Computed values

Mo in an interstitial position (Moᵢ) in t-O₂Zr was studied in DD-RSH-CAM (remark: this charge state isn't settled), where its distance between Mo and its nearest neighbor O in the +6 charge state equals 1.80 Å, its distance between Mo and its nearest neighbor O in the +5 charge state equals 1.87 Å, its distance between Mo and its nearest neighbor O in the +4 charge state equals 2.09 Å, its distance between Mo and its nearest neighbor O in the +3 charge state equals 2.07 Å and its distance between Mo and its nearest neighbor O in the +2 charge state equals 2.10 Å.
Mo in an interstitial position (Moᵢ) in Al₂MgO₄ spinel in No. 227 was studied in r²SCAN (remark: this charge state isn't settled), where its distance between Mo and its nearest neighbor O in the -1 charge state equals 1.94 Å and its distance between Mo and its nearest neighbor O in the -2 charge state equals 2.02 Å.
Within HSE06, a Mo dopant on a Te site (Mo_{Te}) in alpha-O₂Te is found to have a distance between Mo and its nearest neighbor O in the +2 charge state of 1.69 Å, a Δr(Mo) from the lattice site, q = +2 of 0.14 Å, a distance between Mo and its nearest neighbor O in the 0 charge state of 1.68 Å, a Δr(Mo) from the lattice site, q = 0 of 0.23 Å, a distance between Mo and its nearest neighbor O in the -1 charge state of 1.68 Å and a Δr(Mo) from the lattice site, q = -1 of 0.16 Å.
A Mo dopant on an Y site (Mo_{Y}) in YAG (Al₅O₁₂Y₃) was studied in DD-RSH-CAM, where its distance between Mo and its nearest neighbor O in the +3 charge state equals 2.00 Å, its Δr(Mo) from the lattice site, q = +3 equals 0.02 Å, its distance between Mo and its nearest neighbor O in the +2 charge state equals 2.06 Å, its Δr(Mo) from the lattice site, q = +2 equals 0.00 Å, its distance between Mo and its nearest neighbor O in the +1 charge state equals 2.14 Å and its Δr(Mo) from the lattice site, q = +1 equals 0.00 Å.
A Mo dopant on a Ti site (Mo_{Ti}) in tetragonal perovskite BaO₃Ti was studied in DD-RSH-CAM (remark: the perfect host is probably unstable at 0 K), where its distance between Mo and its nearest neighbor O in the -3 charge state equals 2.07 Å and its Δr(Mo) from the lattice site, q = -3 equals 0.12 Å.
Within r²SCAN, Mo in an interstitial position (Moᵢ) in baddeleyite-type HfO₂ (remark: this charge state isn't settled) is found to have a distance between Mo and its nearest neighbor O in the +4 charge state of 1.98 Å.
A Mo dopant on a Si site (Mo_{Si}) in HfO₄Si in No. 141 was studied in DD-RSH-CAM, where its distance between Mo and its nearest neighbor O in the +2 charge state equals 1.72 Å, its Δr(Mo) from the lattice site, q = +2 equals 0.00 Å, its distance between Mo and its nearest neighbor O in the +1 charge state equals 1.77 Å, its Δr(Mo) from the lattice site, q = +1 equals 0.00 Å, its distance between Mo and its nearest neighbor O in the 0 charge state equals 1.84 Å and its Δr(Mo) from the lattice site, q = 0 equals 0.00 Å.
Within r²SCAN, a Mo dopant on a Si site (Mo_{Si}) in sinoite (N₂OSi₂) is found to have a distance between Mo and its nearest neighbor O in the +1 charge state of 1.83 Å, a Δr(Mo) from the lattice site, q = +1 of 0.13 Å, a distance between Mo and its nearest neighbor O in the 0 charge state of 1.87 Å, a Δr(Mo) from the lattice site, q = 0 of 0.24 Å, a distance between Mo and its nearest neighbor O in the -2 charge state of 1.92 Å and a Δr(Mo) from the lattice site, q = -2 of 0.52 Å.
Mo on In's site in bixbyite In2O3 in Ia-3 (on the 24d site with 6 O neighbours at a mean 2.19 Å) was studied in r²SCAN, where its distance between Mo and its nearest neighbor O in the +3 charge state equals 1.86 Å, its Δr(Mo) from the lattice site, q = +3 equals 0.06 Å, its distance between Mo and its nearest neighbor O in the +2 charge state equals 1.90 Å, its Δr(Mo) from the lattice site, q = +2 equals 0.04 Å, its distance between Mo and its nearest neighbor O in the +1 charge state equals 2.01 Å and its Δr(Mo) from the lattice site, q = +1 equals 0.02 Å.
Within DD-RSH-CAM, a Mo dopant on a Ge site (Mo_{Ge}) in hexagonal GeO₂ is found to have a distance between Mo and its nearest neighbor O in the +2 charge state of 1.73 Å, a Δr(Mo) from the lattice site, q = +2 of 0.01 Å, a distance between Mo and its nearest neighbor O in the +1 charge state of 1.79 Å, a Δr(Mo) from the lattice site, q = +1 of 0.01 Å, a distance between Mo and its nearest neighbor O in the 0 charge state of 1.87 Å and a Δr(Mo) from the lattice site, q = 0 of 0.06 Å.
Within DD-RSH-CAM, Mo in an interstitial position (Moᵢ) in wurtzite OZn (remark: the guest may have taken a host atom's site; this charge state isn't settled) is found to have a distance between Mo and its nearest neighbor O in the +6 charge state of 1.77 Å, a distance between Mo and its nearest neighbor O in the +5 charge state of 1.79 Å and a distance between Mo and its nearest neighbor O in the +4 charge state of 1.86 Å.
Within r²SCAN, Mo in an interstitial position (Moᵢ) in B-O₅Ta₂ is found to have a distance between Mo and its nearest neighbor O in the +6 charge state of 1.80 Å, a distance between Mo and its nearest neighbor O in the +5 charge state of 1.80 Å, a distance between Mo and its nearest neighbor O in the +4 charge state of 1.90 Å, a distance between Mo and its nearest neighbor O in the +3 charge state of 2.04 Å, a distance between Mo and its nearest neighbor O in the +2 charge state of 2.06 Å and a distance between Mo and its nearest neighbor O in the +1 charge state of 2.05 Å.
A Mo dopant on a Ti site (Mo_{Ti}) in rutile (O₂Ti) was studied in DD-RSH-CAM, where its distance between Mo and its nearest neighbor O in the +2 charge state equals 1.86 Å, its Δr(Mo) from the lattice site, q = +2 equals 0.02 Å, its distance between Mo and its nearest neighbor O in the +1 charge state equals 1.88 Å, its Δr(Mo) from the lattice site, q = +1 equals 0.02 Å, its distance between Mo and its nearest neighbor O in the 0 charge state equals 1.98 Å and its Δr(Mo) from the lattice site, q = 0 equals 0.00 Å.
Within DD-RSH-CAM, a Mo dopant on a Ga site (Mo_{Ga}) in alpha-Ga₂O₃ (remark: this charge state isn't settled) is found to have a distance between Mo and its nearest neighbor O in the 0 charge state of 2.07 Å and a Δr(Mo) from the lattice site, q = 0 of 0.06 Å.
Mo in an interstitial position (Moᵢ) in tetragonal OSn was studied in HSE06, where its distance between Mo and its nearest neighbor O in the +2 charge state equals 1.96 Å, its distance between Mo and its nearest neighbor O in the +1 charge state equals 2.06 Å and its distance between Mo and its nearest neighbor O in the 0 charge state equals 2.05 Å.
Within r²SCAN, a Mo dopant on a Be site (Mo_{Be}) in alpha-BeO (remark: this charge state isn't settled) is found to have a distance between Mo and its nearest neighbor O in the +1 charge state of 1.88 Å, a Δr(Mo) from the lattice site, q = +1 of 0.29 Å, a distance between Mo and its nearest neighbor O in the 0 charge state of 1.96 Å, a Δr(Mo) from the lattice site, q = 0 of 0.35 Å, a distance between Mo and its nearest neighbor O in the -4 charge state of 2.02 Å and a Δr(Mo) from the lattice site, q = -4 of 0.24 Å.
Within DD-RSH-CAM, a Mo dopant on a Sc site (Mo_{Sc}) in cubic O₃Sc₂ in No. 206 (substitutional site 8a, coordination number 6 with O ligands, mean bond length at the site 2.12 Å) is found to have a distance between Mo and its nearest neighbor O in the +3 charge state of 1.90 Å, a Δr(Mo) from the lattice site, q = +3 of 0.00 Å, a distance between Mo and its nearest neighbor O in the +2 charge state of 1.96 Å, a Δr(Mo) from the lattice site, q = +2 of 0.00 Å, a distance between Mo and its nearest neighbor O in the +1 charge state of 2.01 Å and a Δr(Mo) from the lattice site, q = +1 of 0.00 Å.
A Mo dopant on a Pb site (Mo_{Pb}) in ordered PbZr₀.₅Ti₀.₅O₃ in No. 160 (substitutional site 3a, coordination number 9 with O ligands, mean bond length at the site 2.77 Å) was studied in r²SCAN, where its distance between Mo and its nearest neighbor O in the +4 charge state equals 1.67 Å, its Δr(Mo) from the lattice site, q = +4 equals 1.04 Å, its distance between Mo and its nearest neighbor O in the +3 charge state equals 1.67 Å, its Δr(Mo) from the lattice site, q = +3 equals 0.95 Å, its distance between Mo and its nearest neighbor O in the +2 charge state equals 1.96 Å and its Δr(Mo) from the lattice site, q = +2 equals 0.77 Å.
Within HSE06, interstitial Mo in hexagonal La2O3 in P-3m1 is found to have a distance between Mo and its nearest neighbor O in the +6 charge state of 1.90 Å, a distance between Mo and its nearest neighbor O in the +4 charge state of 2.07 Å, a distance between Mo and its nearest neighbor O in the +3 charge state of 2.14 Å, a distance between Mo and its nearest neighbor O in the +2 charge state of 2.24 Å, a distance between Mo and its nearest neighbor O in the +1 charge state of 2.26 Å and a distance between Mo and its nearest neighbor O in the 0 charge state of 2.29 Å.
Mo in an interstitial position (Moᵢ) in alpha-Al₂O₃ was studied in DD-RSH-CAM, where its distance between Mo and its nearest neighbor O in the +6 charge state equals 1.73 Å, its distance between Mo and its nearest neighbor O in the +2 charge state equals 2.07 Å, its distance between Mo and its nearest neighbor O in the +1 charge state equals 2.11 Å, its distance between Mo and its nearest neighbor O in the 0 charge state equals 2.17 Å, its distance between Mo and its nearest neighbor O in the -2 charge state equals 2.16 Å and its distance between Mo and its nearest neighbor O in the -4 charge state equals 2.16 Å.